Simulation summary

With r²SCAN+rVV10, we obtain for a free-standing wurtzite (P6_3mc) AlN(0001) slab with 6 cation layers (2×2 slab, positive and negative faces covered with NH₂⁻ and H⁺, respectively, at 1 per 33 Å² each) (remark: not checked against measurements; without spin, though a triplet is lower in r2SCAN+rVV10; it may have no barrier to the lower form; only metastable) a percent change in the distance between cation planes 1 and 2 with respect to the bulk (counting from the positively polarized surface) of -3.1 %, a percent change in the distance between cation planes 2 and 3 with respect to the bulk (counting from the positively polarized surface) of -1.1 %, a percent change in the distance between cation planes 3 and 4 with respect to the bulk (counting from the positively polarized surface) of -2.0 %, a percent change in the distance between cation planes 4 and 5 with respect to the bulk (counting from the positively polarized surface) of -1.8 % and a percent change in the distance between cation planes 5 and 6 with respect to the bulk (counting from the positively polarized surface) of -2.4 %.
With r²SCAN+rVV10, we obtain for a free-standing (100) film of 6 cation layers cut from β (C2/m) Ga2O3 (indexed on a 12.2 × 3.0 × 5.8 Å cell, 2×1 cell, with 5 H2O taken up on each face per 35 Å² cell) (remark: not checked against measurements; some molecules are loosely bound and turn easily; sensitive to the arrangement of H) a cation interlayer relaxation Δd_1,2 vs. bulk (counted from the higher-E_vac surface) of 0.2 %, a cation interlayer relaxation Δd_2,3 vs. bulk (counted from the higher-E_vac surface) of 0.3 %, a cation interlayer relaxation Δd_3,4 vs. bulk (counted from the higher-E_vac surface) of -0.1 %, a cation interlayer relaxation Δd_4,5 vs. bulk (counted from the higher-E_vac surface) of 0.3 % and a cation interlayer relaxation Δd_5,6 vs. bulk (counted from the higher-E_vac surface) of 0.2 %.